## Sn3SeTeS (C2)
HSE06 results
remark: doubtful: the cell and its end members may not have kept one structure
ΔH_mix relative to Sn3SeTe2 (Immm) and Sn3SeS2 (Immm): 17.3 meV per atom

## Sn6Se2Te3S (C2)
PET-MAD-S 1.6 (machine-learned potential) results
remark: doubtful: the cell and its end members may not have kept one structure
ΔH_mix relative to Sn3SeTe2 (Immm) and Sn3SeS2 (Immm): 7.130 meV per atom